Calculated properties

Ba2Sr2PbGeS8 (Pm) by rVV10 (remark: doubtful: it includes the strain energy of another functional's geometry) -> formation energy -1.45 eV per atom
Pb6SiO8 (F-43m) by r²SCAN -> formation energy -1.64 eV per atom
Fe2Pt7 (P-62m) by optPBE-vdW (remark: doubtful: it includes the strain energy of another functional's geometry) -> formation energy -0.10 eV per atom
CuGa2AsS2 (I-4m2) by PET-MAD-S 1.6 (machine-learned potential) -> formation energy -0.60 eV per atom
Cu12Si5 (R32) by WC (remark: doubtful: it includes the strain energy of another functional's geometry) -> formation energy -0.03 eV per atom
Co2BiO6 (P-31m) by LDA (remark: doubtful: it includes the strain energy of another functional's geometry) -> formation energy -1.42 eV per atom
Li8Ga (I4/mmm) by GGA-PBEsol -> formation energy -0.09 eV per atom
MgSnF6 (Fm-3m) by SCAN (remark: doubtful: it includes the strain energy of another functional's geometry) -> formation energy -3.14 eV per atom
Zr2FeGaC (P4/mmm) by HSE (remark: not the ground state) -> formation energy -0.53 eV per atom
FePdSe4 (R-3) by GGA-PBEsol -> formation energy -0.33 eV per atom
TlNbF8 (Amm2) by GGA-PBEsol -> formation energy -2.54 eV per atom
WRuCu (I4mm) by PET-OMat-S (machine-learned potential) -> formation energy 0.16 eV per atom
Al6N3As2Sb (Cm) by r²SCAN -> formation energy -0.68 eV per atom
WCu3 (Immm) by LDA (remark: doubtful: it includes the strain energy of another functional's geometry) -> formation energy 0.44 eV per atom
Pb3Hg2Se5 (R-3m) by MACE-MPA-0 (machine-learned potential) -> formation energy -0.36 eV per atom
Y2H2BrI3 (P-3m1), P-3m1 configuration, 20% heteroatomic pairs by PET-OMAD-S (machine-learned potential) (remark: doubtful: it includes the strain energy of another functional's geometry) -> formation energy -1.46 eV per atom
NbMn2S6 (C2/m) by rVV10 -> formation energy -0.84 eV per atom
Zr4AgIn3 (P4/mmm) by SevenNet-0 (machine-learned potential) -> formation energy -0.26 eV per atom
NbVO4 (Pmc2_1) by GGA-PBEsol -> formation energy -2.47 eV per atom
Na2Zn2BiAs (P-4m2) by r²SCAN -> formation energy -0.25 eV per atom
AgRbSn2O3 (R-3m) by HSE -> formation energy -0.99 eV per atom
HfGaB4 (Immm) by HSE (remark: doubtful: it includes the strain energy of another functional's geometry) -> formation energy -0.28 eV per atom
LiNbS2 (P-6m2) by PET-OMat-S (machine-learned potential) -> formation energy -1.29 eV per atom
C4Br6 (C2/m) by PBEsol+D3(BJ) (remark: doubtful: it includes the strain energy of another functional's geometry) -> formation energy 0.26 eV per atom